First-principles data

We ran PBE0-D3(BJ) on gaseous Ti(NMe2)3(dmae) (dmae: 2-dimethylaminoethoxo) and found that its closest Ti-N separation between the central atom and its ligands is 1.914 Å, its r_max(Ti–N), central atom to ligand is 2.635 Å, its d_Ti-O (central atom-ligand bond) is 1.853 Å, its IAO atomic charge at the Ti centre is 1.38 e and its QTAIM charge on the central Ti is 2.18 e. When gaseous Ti(NH2)(NMe2)⁻ (doublet, anion of: amido(dimethylamido)titanium) is calculated with ωB97X-D3(BJ), the shortest center-to-ligand Ti-N distance is 1.951 Å, the max. central atom-ligand distance d(Ti-N) is 1.962 Å and the ∠N–Ti–N is 132 degrees.